tetragonal NiSmB4 [I4/mmm] | DFT (r2SCAN) | compression modulus: 194 GPa
La4Al4Ge6Si12O13 [Immm] | DFT (r2SCAN) | compression modulus: 118 GPa
CsAuGe2Cl6 [Pa-3] | DFT (r2SCAN) | compression modulus: 9 GPa
LiTaIrGa [F-43m] | r2SCAN+rVV10 | compression modulus: 198 GPa
cubic Al12Ga12Os7 [Pm-3] | DFT (r2SCAN) | compression modulus: 152 GPa
BiScGe2Te6 [R3] | r2SCAN+rVV10 | compression modulus: 26 GPa
monoclinic Al6Ga4Pb3GeO20 [C2/m] | DFT (r2SCAN) | compression modulus: 123 GPa
tetragonal Ni13Zn3O16 [P4/mmm] | r2SCAN+U | compression modulus: 209 GPa
orthorhombic ZnCdHg2S4 [Pmn2_1] | r2SCAN+rVV10 | compression modulus: 66 GPa
monoclinic AgCaI3 [C2/m] | DFT (r2SCAN) | compression modulus: 13 GPa
monoclinic Al4Ga3Ag2TlS12 [P2_1] | DFT (r2SCAN) | compression modulus: 36 GPa
perovskite ScGdO3 | DFT (r2SCAN) | compression modulus: 177 GPa